Compound	Case	Functional	Remark	Result
clean Ru(0001) surface	surface Ru atom (bonded to 9 Ru, and to C of the adsorbate; level with the adsorbate-free surface's top heavy atom) beside intact adsorbed CF3, surface coverage 0.99 nm⁻²	PBEsol ΔSCF on r²SCAN+rVV10 geometries	its lab check passed, but had no case like this	core-level Ru 3d5/2 binding energy (from the Fermi level, calibrated to one measured line) 279.76 eV; core-level Ru 3d5/2 binding-energy shift (relative to the substrate's own line) -0.23 eV
bare RuAl(110)	surface Ru atom (bonded to 6 Al and 4 Ru, and to N and Sn of the adsorbate; 0.2 Å above the adsorbate-free surface's top heavy atom; one of 2 alike) beside intact adsorbed Sn(NMe2)4, coverage 1.00 per nm²	r²SCAN ΔSCF on r²SCAN+rVV10 geometries	its lab check passed, but had no case like this; partly dissociated, with a bond stretched by over 18%; its calibration, in a metal, may not carry over; at best metastable, as a reacted form is lower	core-level Ru 3d5/2 binding energy (from the Fermi level, calibrated to one measured line) 279.12 eV